At the LAK level, Al$_{5}$Ru$_{3}$ [I4mm, #107] shows a density of states within about 0.2 eV of the Fermi energy of 0.319 states/eV per atom.
At the r2SCAN meta-GGA level, AlPd$_{2}$Zr [Fm$\bar{3}$m, #225] (in the unit cell of ZrPd$_{2}$In) shows a density of states within about 0.2 eV of the Fermi energy of 0.680 states/eV per atom and a mean magnitude of the group velocity on the Fermi surface of 4.161 10⁵ m/s.
According to DFT-LDA, Sc2N [I41/amd] has a density of states within about 0.2 eV of the Fermi energy of 1.000 states/eV per atom.
According to SG4, Au$_{2}$Cu$_{2}$SbSn [R3m, #160] has a density of states within about 0.2 eV of the Fermi energy of 0.343 states/eV per atom.
According to r2SCAN meta-GGA, CuMg$_{3}$Rh$_{2}$ [Cmmm, #65] has a density of states within about 0.2 eV of the Fermi energy of 0.213 states/eV per atom.
At the r2SCAN meta-GGA level, Al$_{3}$Cu$_{2}$Ru [P$\bar{3}$m1, #164] shows a density of states within about 0.2 eV of the Fermi energy of 0.293 states/eV per atom, an intraband plasma frequency ω$_{p}$ (isotropic average) of 5.188 eV, an ab-plane unscreened plasma frequency of 5.353 eV, a ħω_p,c of 4.841 eV, a ⟨ρλ⟩ (orientational average) of 13.33 10⁻¹⁶ Ω m² and a basal-plane ρλ of 12.56 10⁻¹⁶ Ω m².
According to PBEsol+SOC, Eu2Cu2In [Immm] has a density of states within about 0.2 eV of the Fermi energy of 1.754 states/eV per atom, a largest local spin magnetic moment μ$_{spin}$ of 6.490 Bohr magnetons and a largest magnitude of the atomic orbital moment μ$_{L}$ of 0.367 Bohr magnetons.
According to r2SCAN meta-GGA, B$_{2}$Co$_{2}$La [I4/mmm, #139] has a density of states within about 0.2 eV of the Fermi energy of 0.416 states/eV per atom, an intraband plasma frequency ω$_{p}$ (isotropic average) of 3.818 eV, an ab-plane unscreened plasma frequency of 3.577 eV, a ħω_p,c of 4.261 eV, a ⟨ρλ⟩ (orientational average) of 14.76 10⁻¹⁶ Ω m² and a basal-plane ρλ of 16.54 10⁻¹⁶ Ω m².
According to DFT-LDA, Au$_{3}$LiY$_{4}$ [P4/mmm, #123] (-2.4% equibiaxial strain in (001)) has a density of states within about 0.2 eV of the Fermi energy of 0.733 states/eV per atom, a strain energy E$_{s}$ of 9.361 meV per atom and a mean in-plane normal stress in the tension-positive convention of -2.711 GPa.
According to DFT-LDA, Zr3Pt2PdZn3 [P-62m] has a density of states within about 0.2 eV of the Fermi energy of 0.655 states/eV per atom.
According to DFT-LDA, C$_{2}$CdGeTi$_{4}$ [P$\bar{6}$m2, #187] has a density of states within about 0.2 eV of the Fermi energy of 0.465 states/eV per atom.
According to HISS, CdRh2Al [Fm-3m] (on the lattice of CdRh2In) has a density of states within about 0.2 eV of the Fermi energy of 0.267 states/eV per atom and a mean magnitude of the group velocity on the Fermi surface of 8.710 10⁵ m/s.
According to DFT (PBEsol), BIn$_{4}$P$_{4}$Sb [R3m, #160] (under 3 GPa) (remark: doubtful) has a density of states within about 0.2 eV of the Fermi energy of 0.145 states/eV per atom.
At the DFT-LDA level, GaV$_{5}$ [Cmmm, #65] shows a density of states within about 0.2 eV of the Fermi energy of 1.036 states/eV per atom.
At the rSCAN level, HfS$_{2}$Se$_{2}$Te$_{2}$Zr$_{2}$ [Cm, #8] (+2.4% equibiaxial strain in (001)) shows a density of states within about 0.2 eV of the Fermi energy of 0.060 states/eV per atom.
At the HSE06 hybrid DFT level, Sr2CuGa3 [Pmm2] shows a density of states within about 0.2 eV of the Fermi energy of 0.559 states/eV per atom.
At the LAK level, AgTi$_{2}$ [I4/mmm, #139] shows a density of states within about 0.2 eV of the Fermi energy of 0.596 states/eV per atom and a mean magnitude of the group velocity on the Fermi surface of 3.713 10⁵ m/s.
According to r2SCAN+SOC, TiZnZr [P4/mmm, #123] has a density of states within about 0.2 eV of the Fermi energy of 0.949 states/eV per atom.
At the HSEsol level, Lu4S [R-3m] shows a density of states within about 0.2 eV of the Fermi energy of 0.856 states/eV per atom.
At the LAK level, Ti2AgNiAl2 [P-6m2] shows a density of states within about 0.2 eV of the Fermi energy of 0.902 states/eV per atom.
At the optB88-vdW level, AsNb$_{4}$P$_{3}$ [C2, #5] (+1.5% equibiaxial strain in (001), other strain components zero) shows a density of states within about 0.2 eV of the Fermi energy of 0.147 states/eV per atom.
According to r2SCAN meta-GGA, NbRu$_{3}$TaTi [P4mm, #99] has a density of states within about 0.2 eV of the Fermi energy of 0.728 states/eV per atom, an intraband plasma frequency ω$_{p}$ (isotropic average) of 4.516 eV, an ab-plane unscreened plasma frequency of 4.694 eV, a ħω_p,c of 4.139 eV, a ⟨ρλ⟩ (orientational average) of 10.23 10⁻¹⁶ Ω m² and a basal-plane ρλ of 10.91 10⁻¹⁶ Ω m².
At the HSE12s level, RhZr [Pm-3m] shows a density of states within about 0.2 eV of the Fermi energy of 0.766 states/eV per atom and a mean magnitude of the group velocity on the Fermi surface of 6.436 10⁵ m/s.
According to r2SCAN meta-GGA, AuTa [P4/nmm, #129] has a density of states within about 0.2 eV of the Fermi energy of 1.001 states/eV per atom and a mean magnitude of the group velocity on the Fermi surface of 3.010 10⁵ m/s.
According to DFT (PBEsol), Ge$_{2}$Mo$_{3}$SiV$_{3}$ [P$\bar{6}$2m, #189] has a density of states within about 0.2 eV of the Fermi energy of 0.540 states/eV per atom, a VRH shear modulus G of 90.23 GPa, an aggregate Young's modulus Y (VRH) of 237.8 GPa, a C11 of 354.4 GPa, a C12 of 182.1 GPa and a C13 of 151.4 GPa.
At the DFT (PBEsol) level, CoP$_{2}$RuTi [I$\bar{4}$m2, #119] shows a density of states within about 0.2 eV of the Fermi energy of 0.530 states/eV per atom, a VRH shear modulus G of 69.53 GPa, an aggregate Young's modulus Y (VRH) of 188.9 GPa, a C11 of 341.6 GPa, a C12 of 146.6 GPa and a C13 of 159.0 GPa.
According to DFT (PBEsol), InPdRhZn [F$\bar{4}$3m, #216] has a density of states within about 0.2 eV of the Fermi energy of 0.491 states/eV per atom and a mean magnitude of the group velocity on the Fermi surface of 5.334 10⁵ m/s.
At the HSE06 hybrid DFT level, Cu$_{2}$TaW [P$\bar{6}$m2, #187] shows a density of states within about 0.2 eV of the Fermi energy of 0.573 states/eV per atom and a mean magnitude of the group velocity on the Fermi surface of 5.771 10⁵ m/s.
According to BEEF-vdW, AgBaCd$_{2}$Ge [I4mm, #107] has a density of states within about 0.2 eV of the Fermi energy of 0.376 states/eV per atom.
According to DFT-LDA, CuNiP [F$\bar{4}$3m, #216] has a density of states within about 0.2 eV of the Fermi energy of 0.566 states/eV per atom and a mean magnitude of the group velocity on the Fermi surface of 6.536 10⁵ m/s.
At the DFT (PBEsol) level, O$_{6}$PdPt$_{2}$Sr [Cmmm, #65] (+1.5% equibiaxial strain in (100)) shows a density of states within about 0.2 eV of the Fermi energy of 0.220 states/eV per atom, a strain energy E$_{s}$ of 5.000 meV per atom and a mean in-plane normal stress in the tension-positive convention of 4.054 GPa.
According to AM05, Ti4WCo5 [P4/mmm] has a density of states within about 0.2 eV of the Fermi energy of 1.165 states/eV per atom and a largest local spin magnetic moment μ$_{spin}$ of 0.290 Bohr magnetons.